Calculated properties

formula & symmetry & case & functional & remark & result \\
\hline
Rb3CrO8 & I-42m & Mn substituting for Cr, 1 in 4 & PBEsol & - & net spin magnetisation per cell 3 μ_B; maximum site-projected spin moment 0.985 μ_B \\
RbTlS & C2/m & neutral antisite Tl on the S sublattice, calculated in a cell of 36 atoms & r2SCAN+D3(BJ) & - & net spin magnetisation per cell 1 μ_B; maximum site-projected spin moment 0.176 μ_B \\
Mg2PbF6 & P-31m & neutral F vacancy, 27-atom cell & WC & - & net spin magnetisation per cell 1 μ_B; maximum site-projected spin moment 0.173 μ_B \\
CaMg$_5$P$_4$ & P$\bar{3}$m1 & neutral P vacancy defect (next to 3 Ca and 4 Mg), calculated in a cell of 40 atoms & LDA & doubtful & net spin magnetisation per cell 0.000 μ_B; maximum site-projected spin moment 0.000 μ_B \\
scheelite yttrium lithium fluoride & - & neutral antisite Li on the Y sublattice, calculated in a cell of 24 atoms & PBEsol & - & net spin magnetisation per cell 2 μ_B; maximum site-projected spin moment 0.326 μ_B \\
Ba$_4$SeTe$_3$ & Cmmm & neutral Ba vacancy defect (next to 2 Se and 4 Te), calculated in a cell of 32 atoms & HSE06 & doubtful & net spin magnetisation per cell 2 μ_B \\
Cs$_2$SiH$_6$ & Fm$\bar{3}$m & neutral H interstitial, calculated in a cell of 36 atoms & LDA & - & net spin magnetisation per cell 0.926 μ_B; maximum site-projected spin moment 0.095 μ_B \\
kesterite Cu2ZnGeS4 & I-4 & P substituting for Ge, 1 in 5 & vdW-DF2 & doubtful: the moment doesn't fit the electron count, so bands are partly filled on this k-mesh & net spin magnetisation per cell 0.725 μ_B; maximum site-projected spin moment 0.083 μ_B \\
YSc4AlN6 & Pmm2 & neutral Y vacancy, 48-atom cell & r2SCAN+D3(BJ) & doubtful: the moment doesn't fit the electron count, so bands are partly filled on this k-mesh & net spin magnetisation per cell 1.499 μ_B; maximum site-projected spin moment 0.362 μ_B \\
MgHfTi$_2$O$_7$ & C2 & Cl-for-O substitution (site 1 of 4), 1 out of 21 & WC & - & net spin magnetisation per cell 1 μ_B; maximum site-projected spin moment 0.689 μ_B \\
β-lead dioxide & P4$_2$/mnm & Mg-for-Pb substitution, 12.5% Mg doping & AM05 & doubtful: a missing or small moment may come from starting with too little spin, or none & net spin magnetisation per cell 0.000 μ_B; maximum site-projected spin moment 0.000 μ_B \\
Mn2Pd3 & I4/mmm & Pt substituting for Pd (next to 5 Mn and 9 Pd), 6.67% Pt & r2SCAN & not the ground state & net spin magnetisation per cell 46.45 μ_B; maximum site-projected spin moment 4.217 μ_B \\
Cr$_3$Mn$_3$O$_8$ & C2/m & neutral O vacancy defect (site 2 of 3), calculated in a cell of 28 atoms & r2SCAN & not the ground state & net spin magnetisation per cell 46 μ_B; maximum site-projected spin moment 4.224 μ_B \\
BaTiF5 & C2/c & neutral H interstitial, 42-atom cell & r2SCAN+D3(BJ) & - & net spin magnetisation per cell 5 μ_B; maximum site-projected spin moment 0.741 μ_B \\
wolframite nickel tungstate & - & Na-for-W substitution, 1 out of 4 & r2SCAN & not the ground state & net spin magnetisation per cell 5 μ_B; maximum site-projected spin moment 0.989 μ_B \\
AgCN$_4$H$_4$ & P$\bar{1}$ & Cd-for-Ag substitution, 1 out of 4 & r2SCAN+D3(BJ)-ATM & - & net spin magnetisation per cell 1 μ_B; maximum site-projected spin moment 0.161 μ_B \\
LiNbO3-type zinc metastannate & - & Ag-for-Zn substitution, 1 out of 8 & OFR2 & - & net spin magnetisation per cell 0.999 μ_B; maximum site-projected spin moment 0.390 μ_B \\
CaOF & C2/m & N-for-O substitution, 12.5% N doping & PBEsol & - & net spin magnetisation per cell 1 μ_B; maximum site-projected spin moment 0.353 μ_B \\
layered LiRhO$_2$ & - & neutral Rh vacancy defect, calculated in a cell of 28 atoms & LDA & - & net spin magnetisation per cell 3 μ_B; maximum site-projected spin moment 0.242 μ_B \\
BaCu3O4 & Cmmm & Bi substituting for Cu (site 2 of 2), 1 in 12 & r2SCAN+D4 & doubtful: the moment doesn't fit the electron count, so bands are partly filled on this k-mesh & net spin magnetisation per cell 3.632 μ_B; maximum site-projected spin moment 0.557 μ_B \\
titanium trisulfide (TiS$_3$) & P2$_1$/m & Cu-for-Ti substitution, 1 out of 8 & PBEsol & doubtful & net spin magnetisation per cell 0.498 μ_B; maximum site-projected spin moment 0.087 μ_B \\
MnPd$_7$ & Fm$\bar{3}$m & neutral Mn vacancy defect, calculated in a cell of 32 atoms & HSE06 & not the ground state; doubtful & net spin magnetisation per cell 24.97 μ_B \\
Hg$_4$S$_3$Se & P3m1 & Sb-for-Se substitution (site 2 of 2), 1 out of 6 & PBEsol & doubtful: the moment doesn't fit the electron count, so bands are partly filled on this k-mesh & net spin magnetisation per cell 0.679 μ_B; maximum site-projected spin moment 0.125 μ_B \\
Co$_4$Ni$_3$ & P6$_3$/m & neutral Ni vacancy defect, calculated in a cell of 28 atoms & PBEsol & doubtful & net spin magnetisation per cell 33.44 μ_B \\
GaBNP & - & Zn substituting for Ga in a sheet, 1 in 8 & PBEsol & doubtful: the moment doesn't fit the electron count, so bands are partly filled on this k-mesh & net spin magnetisation per cell 0.759 μ_B; maximum site-projected spin moment 0.108 μ_B \\
Ca$_2$MnBr$_6$ & P$\bar{3}$1m & neutral Ar interstitial defect, calculated in a cell of 27 atoms & r2SCAN & - & net spin magnetisation per cell 15 μ_B; maximum site-projected spin moment 4.572 μ_B \\
double perovskite strontium aluminum tantalate & Fm$\bar{3}$m & H-for-O substitution, 1 out of 24 & SOGGA11 & doubtful: the moment doesn't fit the electron count, so bands are partly filled on this k-mesh & net spin magnetisation per cell 0.724 μ_B; maximum site-projected spin moment 0.301 μ_B \\
A-type yttria & - & Cd-for-Y substitution, 1 out of 18 & r2SCAN & - & net spin magnetisation per cell 1 μ_B; maximum site-projected spin moment 0.140 μ_B \\
ScInS3 & Cc & P substituting for S (next to 2 In and 1 Sc), 1 in 18 & GAM & - & net spin magnetisation per cell 0.998 μ_B; maximum site-projected spin moment 0.338 μ_B \\
C-type lutetium pyrosilicate & - & Mn-for-Lu substitution, 1 out of 6 & Hartree-Fock & - & net spin magnetisation per cell 4 μ_B; maximum site-projected spin moment 3.723 μ_B \\
cadmium silicon phosphide chalcopyrite & - & Na-for-Cd substitution, 1 out of 8 & WC & - & net spin magnetisation per cell 0.938 μ_B; maximum site-projected spin moment 0.160 μ_B \\
wurtzite GaAs & P63mc & Pt substituting for Ga, 4.17% Pt & PBEsol & doubtful: the moment doesn't fit the electron count, so bands are partly filled on this k-mesh & net spin magnetisation per cell 1.248 μ_B; maximum site-projected spin moment 0.260 μ_B \\